First-principles data

Y6AlN7 (I4/mmm)
functional: DFT-r2SCAN
density ρ: 5.583 g/cm^3
average nearest-neighbor distance: 2.292 Å
length of lattice vector a: 3.430 Å
unit-cell parameter c: 33.30 Å
⟨dNN⟩ (Y site, 6-fold coordination): 2.427 Å

LaFeGa5 (P4/mmm)
functional: LAK
remark: not the ground state; doubtful
DOS within ~0.2 eV of EF: 0.466 states/eV per atom

Pd2Pt13 (P-1)
functional: DFT-r2SCAN
DOS within ~0.4 eV of EF: 1.492 states/eV per atom

In4AsSb3 (I222)
functional: PET-OMat-S (machine-learned potential)
remark: without LO-TO splitting
top zone-centre optical mode: 141 1/cm

WC-type MoP, ε_biax = +1% in the (11-20) plane
functional: DFT-HSE06
DOS within ~0.2 eV of EF: 0.291 states/eV per atom
Fermi-surface average of vF: 7.819 10⁵ m/s
energy difference ΔE with respect to the unstrained lattice: 4.608 meV/atom
half-trace of the in-plane stress tensor (compression negative): 5.260 GPa

Pb2ZrSnO6 (P4/mmm)
functional: DFT-HSE06
ΔEf: -1.97 eV per atom

CsGaSe3 (Cc), +4.5% shear deformation between [100] and [010]
functional: DFT-PBEsol
hole conductivity effective mass (directional harmonic mean): 1.302 m0
energy difference ΔE with respect to the unstrained lattice: 1.662 meV/atom
τ: 0.354 GPa

Co4Ag3 (I4/mmm)
functional: PET-OMat-S (machine-learned potential)
minimum optical phonon frequency ω_min at the Γ point (imaginary modes negative): 59.07 1/cm

La2Li2HfZrPt4 (C222)
functional: SevenNet-0 (machine-learned potential)
average volume per atom: 21.3 Å³ per atom

MgCdGe2As4 (C2), ordered C2 structure
functional: TASK
theoretical band-gap energy: 1.21 eV

NiGe3S4 (Pmmm)
functional: MACE-MPA-0 (machine-learned potential)
remark: without LO-TO splitting
top zone-centre optical mode: 242 1/cm

TiReS4 (P-3m1), at 3 GPa
functional: rev-vdW-DF2
length of lattice vector a: 3.242 Å
unit-cell parameter c: 22.80 Å
density ρ: 5.797 g/cm^3
average nearest-neighbor distance: 2.400 Å
minimum first-shell distance around Ti: 2.392 Å
distance from titanium to the furthest atom in its first coordination sphere: 2.423 Å